Calculated properties

tetragonal BaFePr₂S₅ [I4/mcm] | r²SCAN (remark: 4f levels left out; 4f moments left out) | pressure derivative of the band gap: 3.6 meV/GPa | computed ∂E_g/∂(ln V): -0.24 eV | computed direct-gap volume deformation potential a_V: -0.26 eV | volume dependence of the magnetic moment, ∂ln m/∂ln V: 0.01 | bulk modulus of elasticity: 65.3 GPa
tetragonal AuBi₅Ca₈ [I4̄] | r²SCAN+rVV10 | pressure derivative of the band gap: -16.1 meV/GPa | computed ∂E_g/∂(ln V): 0.61 eV | computed direct-gap volume deformation potential a_V: 0.62 eV | bulk modulus of elasticity: 38.1 GPa
Cu(NH3)5F2·NH3 [P21] | r²SCAN+rVV10 | pressure derivative of the band gap: -10.4 meV/GPa | computed ∂E_g/∂(ln V): 0.26 eV | bulk modulus of elasticity: 24.8 GPa
MgFe2NbO6 [P1] | r²SCAN+U | pressure derivative of the band gap: -12.6 meV/GPa | computed ∂E_g/∂(ln V): 2.08 eV | volume dependence of the magnetic moment, ∂ln m/∂ln V: 0.11 | bulk modulus of elasticity: 165 GPa